Computed values

Compound  Space group  System  Method  Remark  Result
amorphous Ga-Zn oxide (Ga:Zn = 1:5)  -  Zn atom (bonded to 4 O; 3.24 Å from the defect) at an O vacancy (charge +2; the missing O was bonded to 1 Ga and 2 Zn; nearest metals Ga at 2.4 Å, Zn at 2.7 Å, Zn at 2.7 Å, Zn at 2.7 Å and Zn at 2.8 Å)  r²SCAN  not checked against measurements; a learned potential made the glass; without the cell's charged background, about 0.2 eV higher per unit of positive charge; with the core hole its sign may differ  Zn 1s BE shift (initial state only) vs. mean Zn BE of the defect-free film -0.10 eV; initial-state zinc 1s core-electron binding energy minus that of the same atom without the defect 0.03 eV
monoclinic zirconium oxide  -  Cl dopant on an O site adjacent to a Sc dopant on a Zr site (ClO–ScZr), charge +1, spin 1/2, on the O site with 3 Zr at a mean 2.09 Å, about C1 symmetry  HSE06  this charge is never the stable one  N↑ − N↓ summed over all Cl atoms 0.12 electrons; N↑ − N↓ summed over all O atoms 0.90 electrons; N↑ − N↓ summed over all Sc atoms -0.01 electrons; N↑ − N↓ summed over all Zr atoms -0.01 electrons
TaC  Fm-3m  Na on Ta's site, rich limits set by the pure elements or spontaneous vacancies, ignoring other compounds  optB86b-vdW on r²SCAN geometries  not checked against measurements  defect formation energy of dissolved Na, Ta-rich chemical potentials, bulk Na reference 2.33 eV; defect formation energy of dissolved Na, C-rich chemical potentials, bulk Na reference 1.73 eV
(0001)-oriented β-Si3N4 with 6.0 NH2 and 6.0 NH surface species per nm²  -  band of the Si-N stretch of NH2 bonded to Hf and Si (one mode per cell) at the reacting site before the step N-Hf(NH2)(NMe2)2* + NH3 → N-Hf(NH2)2(NMe2)* + HNMe2 (earlier: Hf(NMe2)4 binds at N-H and loses NMe2 as HNMe2, then NH3 replaces the grafted group's NMe2 with NH2, releasing HNMe2), 1.5 nm² cell  r²SCAN+rVV10  such values missed their lab check in r2SCAN+rVV10  harm. freq. 796 cm⁻¹; harmonic band position after H → D exchange 771 cm⁻¹
zinc-blende GaSb  F-43m  Rh on Ga's site  r²SCAN+rVV10  the spin is unsure; a lower state may be missing  number of unpaired electrons in the 0 charge state 0.0
gas-phase ligand transfer Mo(N(CH3)2)4 + AlH3 -> MoH(N(CH3)2)3 + AlH2(N(CH3)2)  -  -  PBE0-D3(BJ)//ωB97X-D3(BJ)  not checked against measurements  enthalpy change at 298 K from the separated reactants to the singlet activated complex of step 1 of 2 -17.8 kJ mol⁻¹
periclase (magnesium monoxide)  -  Cr dopant on a Mg site (CrMg), net spin 2 μB at charge +2 and 3 μB at charge +1  HISS  the carrier changes its orbital on the way; from an extrapolated curve; such barriers missed their lab check, and real ones can be far lower  classical hole capture barrier at charge +1 from the configuration coordinate diagram 0.06 eV
Y atom occupying an Hf site in amorphous Hf41Si11N48  -  mean over sites  r²SCAN  a learned potential made the glass  atoms-in-molecules (AIM) charge on Y 1.86 e; QTAIM atomic volume of Y 13.3 Å^3; local magnetic moment of Y 0 μ_B; nearest-neighbour distance from Y 2.25 Å